Calculated properties

Within r2SCAN, a Ga atom (bonded to 4 O; 3.80 Å from the defect) at an O vacancy holding one H (charge +1; as H on metal; the missing O was bonded to 3 Ga; nearest metals Ga at 1.9 Å, Ga at 2.1 Å, Ga at 2.3 Å, In at 3.0 Å and Ga at 3.4 Å) in amorphous oxide of In and Ga in the atomic ratio 1:5 (remark: not checked against measurements; a learned potential made the glass; without the cell's charged background, about 0.2 eV higher per unit of positive charge; with the core hole its sign may differ) is found to have an initial-state Ga 1s binding-energy shift (relative to its element's mean in the defect-free film) of 0.18 eV and an initial-state Ga 1s binding-energy shift (relative to the same atom without the defect) of 0.28 eV.
Within PBEsol ΔSCF on r2SCAN+rVV10 geometries, a Ga atom (bonded to 3 C, and to O of the surface) of intact adsorbed GaMe3 on Ru(0001), with a quarter layer of O in hcp hollows (2×2) (coverage 0.99 per nm²) (remark: not checked against measurements; at best metastable, as a reacted form is lower) is found to have a core-level Ga 2p3/2 binding-energy shift (relative to Ga bonded to 3 C in gaseous GaMe3, after adding the adsorbate-free surface's work function) of -1.94 eV.
sulfur substituted for one ruthenium atom 2.2 Å beneath the CsCl-type RuSi(110) surface terminated by both ruthenium and silicon was studied in rev-vdW-DF2 (remark: metastable, as the impurity lies over 1 eV lower away from the site), where its height of S above the clean surface's top atoms equals -2.10 Å, its displacement of S from the lattice site equals 0.58 Å, its distance from S to the nearest Si equals 2.28 Å, its distance from S to the nearest Ru equals 2.39 Å, its Bader charge of S equals -0.76 e and its largest displacement of a host atom equals 0.42 Å.
Within HSE06, a complex of the Mg vacancy and interstitial H in rock-salt MgO (charge +1, spin 1, about Cs symmetry, nucleus: O with 5 Mg at 2.12 to 2.23 Å, 2.96 Å from the atom with the most spin) (remark: HSE06, which gave the structure, may spread the hole too far) is found to have an isotropic ¹⁷O hyperfine coupling a of -21.1 MHz, an axial ¹⁷O hyperfine coupling b (A∥ = a + 2b) of -53.3 MHz, a quadrupole coupling eQVzz/h of ¹⁷O of -13.5 MHz, a field-gradient asymmetry η of 0.03, a net spin on the atom (in its Voronoi cell) of 0.716 electrons and a net s spin on the atom (in its PAW sphere) of 0.011 electrons.
Within r2SCAN+rVV10, the reaction O-H* + Ti(NMe2)4 → O-Ti(NMe2)3* + HNMe2 (first ligand exchange) on hydroxylated monoclinic ZrO2(-111), with 4.5 bridging OH per nm² (1.33 nm² cell) is found to have a H-N distance at the transition state (a bond that the reaction forms) of 1.32 Å, a Ti-O distance at the transition state (a bond that the reaction forms) of 2.06 Å, a O-H distance at the transition state (a bond that the reaction breaks) of 1.21 Å, a Ti-N distance at the transition state (a bond that the reaction breaks) of 2.13 Å and a lower bound on the transition state's imaginary frequency of 922 cm-1.
Within r2SCAN+rVV10, the etch step *NbCl3 + *Cl → NbCl4(g) (the Nb is an adatom, and takes Cl from the terrace) on Nb(110) with a terrace Cl coverage of 0.8 nm⁻² (1.23 nm^2 surface supercell) (remark: the open-shell product is less sure) is found to have a zero-point correction to the reaction energy (to the separated products) of -0.03 eV.
Within RPBE//rev-vdW-DF2, the reaction SiH2Cl2* → SiHCl2* + H* on Co(0001) (remark: it probably has a faster way to split; no saddle was found on the path; a reactant or product has no intact minimum; further bonds break past the saddle) is found to have an energy of the proposed path's top relative to the gas-phase reactant of 0.28 eV.
A Ge-on-Hf substitution in hafnon (HfSiO<sub>4</sub>) (charge state -1, total spin 1/2, approximate point group C2v) was studied in r2SCAN on HSE06 geometries (remark: this charge is never the stable one), where its net spin on all the Ge atoms equals 0.45 electrons, its net spin on all the Hf atoms equals 0.01 electrons, its net spin on all the O atoms equals 0.51 electrons and its net spin on all the Si atoms equals 0.03 electrons.
Within scalar-relativistic r2SCAN, the palladium–indium neutral-atom pair in isolation (lowest-lying state found, unrestricted orbitals) is found to have an expectation value of S² (1.4 Å apart) of 0.76, an expectation value of S² (1.5 Å apart) of 0.76, an expectation value of S² (1.6 Å apart) of 0.76, an expectation value of S² (1.8 Å apart) of 0.76, an expectation value of S² (2 Å apart) of 0.76 and an expectation value of S² (2.2 Å apart) of 0.76.
Within DD-PBE0, O vacancy in amorphous In–Ga–Zn–O with a cation ratio In:Ga:Zn of 1:4:1 (N = 174 atoms, sample 6) (remark: a learned potential made the glass; not checked against measurements; the highest saddle's energy is only estimated) is found to have a long-range migration barrier from the deepest site (charge +2) of 1.80 eV.
Within harmonic transition-state theory on r2SCAN+rVV10//rev-vdW-DF2, HF* dissociation to F* and H* on the Al-terminated Al<sub>3</sub>Ta(110) surface (remark: the same calculation in rev-vdW-DF2 missed its lab check on barriers) is found to have a log10 of the forward rate constant in s⁻¹ (200 °C) of 11.9, a log10 of the forward rate constant in s⁻¹ (300 °C) of 11.8, a log10 of the forward rate constant in s⁻¹ (400 °C) of 11.8, a log10 of the backward rate constant in s⁻¹ (300 °C, per site at unit coverages) of 0.7 and a log10 of the reaction probability per collision from the gas (300 °C) of -0.1.
Within ωB97M-V/SMD//B3LYP-D4, the aqueous reaction of H<sub>3</sub>PO<sub>4</sub> with SiF<sub>3</sub>-OB(OH)<sub>2</sub> (a model cluster for borosilicate glass) that breaks the Si–O bond (1 M etchant, 3 more waters treated explicitly, associative channel) (remark: this method missed its lab check; the change with temperature is unreliable; rough, as its top isn't a saddle) is found to have a Gibbs energy barrier at 80 °C (largest rise from the reactants or any minimum reached first) of 38.8 kJ/mol, a log10 of the Eyring rate per bond in s⁻¹ (80 °C, 1 mol/L of etchant) of 7.1, a Gibbs energy barrier at 160 °C (largest rise from the reactants or any minimum reached first) of 55.9 kJ/mol and a log10 of the Eyring rate per bond in s⁻¹ (160 °C, 1 mol/L of etchant) of 6.2.